| compound | system | theory | remark | result |
|---|---|---|---|---|
| Cl/Ge(001)-(2×1) | reaction Ge2H6(g) + Cl* → GeH3* + GeH3Cl(g) (exchange with a surface group; the two bonds swap partners) at a surface Ge atom, periodic surface cell, 2.56 nm² | r2SCAN+rVV10 | not checked against measurements; a higher saddle may lie on the way; the saddle covers only a later part of the step; the saddle covers only part of the step | Eb,rev referenced to the adsorbed products 2.25 eV |
| clean (111) surface of rhodium | etch step CCl4(g) → CCl3 (on 2 Rh) + Cl (on 3 Rh), where the CCl3 is held only through its Cl, with no bond from its C to the surface (CCl4 breaking its C-Cl bond), 0.99 nm^2 surface supercell | RPBE//r2SCAN+rVV10 | not checked against measurements; a far lower form of the product probably exists; its electronic state is in doubt; r2SCAN+rVV10's magnetism here may be an artefact | reverse activation energy 0.37 eV |
| Si0.5Ge0.5(100)-(2×1):H (one H per dimer atom) | etch step (*Si)Ge(OH)3 + H2O(g) → *SiH + Ge(OH)4(g) (H2O breaking the last Ge-Si back bond; once the site has reacted with 2 H2O), Ge site with initial Ge-O bond lengths of 1.78, 1.79 and 1.80 Å and Ge-Si of 2.39 Å, cleavage of the 2.39 Å bond, 1.22 nm² surface cell | rev-vdW-DF2//r2SCAN+rVV10 | r2SCAN+rVV10 missed its lab check on barriers; a lower path may exist; may include the relief of strain in an etched pit; one random arrangement of the alloy | reverse activation barrier with respect to the adsorbed final state 1.81 eV |
| chlorinated α-Al2O3(0001), with 5.1 terminal Cl and 5.1 bridging OH per nm² | reaction O-H* + ZrCp(NMe2)3 → O-Zr(C5H5)(NMe2)2* + HNMe2 (first ligand exchange), 1.37 nm² cell | rev-vdW-DF2//r2SCAN+rVV10 | r2SCAN+rVV10 missed its lab check on barriers; a higher saddle may lie on the way; a lower path may exist; the saddle covers only a later part of the step; the saddle covers only part of the step | Eb,rev from an intermediate state 2.85 eV |
| Sb_2O≡Ga• centre near the interface of Al2O3 on Ga-terminated GaSb(001) | 0.2 Å into the GaSb from interface 1, the upper cation-terminated (001) face of GaSb against Al2O3, total charge 0, reaction: Ga• + H2O → Ga-OH + H | HISS | one path at one site in one model; the released atom ends up bonded, not free; more than one step, with one saddle converged; the products have a lower arrangement; not checked against measurements | reverse activation energy 1.05 eV |
| Si(001)/SiO2 interface, model 2 | Si dangling bond (backed by three Si, a model of the Pb1 centre) near the interface, 1.1 Å into the Si from interface 2, total charge +1, reaction: Si-H → H in one of that atom's back bonds | HSE06 | one path at one site in one model; this method missed its lab check | reverse activation energy 0.41 eV |
| clean InP(110) | reaction Ti(NMe2)4 → Ti(NMe2)3* + NMe2* (dissociative adsorption), periodic surface cell, 1.47 nm² | RPBE//r2SCAN+rVV10 | r2SCAN+rVV10 missed its lab check on barriers; a higher saddle may lie on the way; the saddle covers only a later part of the step; the saddle covers only part of the step; the saddle may be that of another motion | reverse activation energy 0.21 eV |
| bare m-WO3(001) surface | ligand transfer O* + Hacac → O-H* + acac*, which hands acac to a top W atom (originally bonded to 5 O), 1.08 nm^2 surface supercell | RPBE//r2SCAN+rVV10 | not checked against measurements; a higher saddle may lie on the way; a lower path may exist; its electronic state is in doubt; other bonds change too; the saddle covers only part of the step; the saddle may be that of another motion | reverse activation energy 0.08 eV |
| ScF3(100) at its fivefold site | ligand transfer F* + AlCl(CH3)2 → CH3* + AlFCl(CH3), which hands CH3 to a top Sc atom (originally bonded to 5 F; already with 2 CH3 in place of as many F), 1.62 nm² cell | HSE06-D3(BJ)//r2SCAN+rVV10 | r2SCAN+rVV10 missed its lab check on barriers; a lower path may exist; other bonds change too | reverse barrier height referenced to the adsorbed products 0.09 eV |
| a Si dangling bond (backed by one Ge, one O and one Si) near the interface of HfO2/SiO2 on Si0.5Ge0.5(001) strained to Si | 0.7 Å into the Si0.5Ge0.5 from interface 1, the upper (001) face of Si0.5Ge0.5 against SiO2, total charge +1, reaction: Si-H → bare Si + H in a nearby bond | HISS | one path at one site in one model; the same calculation in HSE06 missed its lab check | reverse activation energy 0.94 eV |
| Si dangling bond back-bonded to three O atoms near the interface of SiO2 on Si0.5Ge0.5(001) strained to Si | 3.6 Å into the amorphous SiO2 from interface 2, total charge 0, reaction: Si-H + HCl → Si-Cl + H2 | r2SCAN | one path at one site in one model; the products have a lower arrangement; not checked against measurements | reverse activation energy 2.07 eV; energy of reaction (final minus initial state) -0.50 eV |
| GaAs(110) with one OH on each top Ga and one H on each top As | etch step *Ga + *OH + HCl(g) + H2O(g) → *Ga-Cl + H2O(g) + H2O(g) (HCl turning OH into H2O, with H2O as the proton's relay), 1.35 nm^2 surface supercell | r2SCAN+rVV10 | not checked against measurements; a higher saddle may lie on the way; a lower path may exist; the saddle covers only a later part of the step; the saddle covers only part of the step; the saddle may be that of another motion; the surface is metastable, as it has a lower form | reverse barrier height referenced to the adsorbed products 0.55 eV |
| β-Si3N4(0001) with 6.0 NH2 and 6.0 NH per nm² | reaction N-SiH3* + N2H4 → N-SiH2(NHNH2)* + H2 (co-reactant's ligand exchange; following N-H* + SiH3(NiPr2) → N-SiH3* + HNiPr2; the grafted Si is bonded to one NH of the surface), 1.50 nm² cell | rev-vdW-DF2//r2SCAN+rVV10 | r2SCAN+rVV10 missed its lab check on barriers; a higher saddle may lie on the way; the saddle covers only a later part of the step; the saddle covers only part of the step | reverse activation barrier Ea,r with respect to the adsorbed products 1.39 eV |
| carbon dangling bond back-bonded to three silicon atoms near the interface of SiO2 on the polar basal faces of 4H-SiC (model #3) | 0.7 Å into the 4H-SiC from interface 2, the C face, (000-1), of 4H-SiC against SiO2, total charge +1, reaction: C-H → bare C + H in a nearby bond | r2SCAN | one path at one site in one model; the bonds that change differ from those named; the products have a lower arrangement; the same calculation in HSE06 missed its lab check | reverse activation energy 0.74 eV |